First-principles data

rev-vdW-DF2 run on O3 adsorbed on bare WC(0001), ending in W, coverage 1.14 per nm², reacted: split into 3 × O (on W), 2 O-O bonds opened (remark: the same calculation in r2SCAN+rVV10 missed its lab check) finished: ΔE_ads, reactive, from the gas phase (exothermic < 0) = -15.71 eV
r2SCAN+rVV10 run on N2H4 adsorbed on bare TiN(111), ending in Ti, coverage 1.08 per nm², reacted: split into 2 × NH2 (on Ti), 1 N-N bond opened (remark: this method missed its lab check; the slab's magnetism is unchecked; the slab's magnetism is probably much exaggerated; other products may be lower) finished: ΔE_ads, reactive, from the gas phase (exothermic < 0) = -5.88 eV
r2SCAN+rVV10 run on GaMe3 adsorbed on bare RuO2(110), coverage 0.85 per nm², reacted: split into GaC2H6 (on O and Ru) and CH3 (on O), 1 Ga-C bond opened (remark: this method missed its lab check; the slab's magnetism is unchecked; the slab's magnetism is probably much exaggerated; other products may be lower) finished: ΔE_ads, reactive, from the gas phase (exothermic < 0) = -3.13 eV
r2SCAN+rVV10 run on CF adsorbed on the α-cristobalite SiO2 (101) surface with 2.4 OSiMe3 nm⁻² and 2.4 OH nm⁻², coverage 0.61 per nm², reacted: C2H3F (with CH3 from the surface, on Si) (remark: not checked against measurements; one of several forms of this termination; other products may be lower) finished: ΔE_ads, reactive, from the gas phase (exothermic < 0) = -3.32 eV